At the rev-vdW-DF2 level, cyclic CCCH2CH2CHCHCH2CH2 adsorbed on the Ir(100) surface shows a shortest interfacial C–Ir bond, adsorbate C to surface Ir of 2.07 Å, a longest C–C bond in the adsorbed species of 1.57 Å and a C–H bond length in the adsorbate of 1.16 Å.